| formula | symmetry | case | functional | distance between magnesium and its closest atom in the bulk, charge -1 [angstrom] | Löwdin atomic charge on Mg in the bulk (q = -1) [e] | Hirshfeld moment on the Mg atom in the bulk crystal (q = -1) [μB] |
|---|---|---|---|---|---|---|
| SiC (carborundum) | F-43m | magnesium on the silicon sublattice at the Si-core 90° Shockley partial dislocation, Burgers vector 1/6⟨112⟩, line along ⟨110⟩, glide plane (111), core structure: glide set, with the double-period reconstruction, one defect per 12.3 Å of line | DFT-r2SCAN | 2.06 | 1.55 | 0.06 |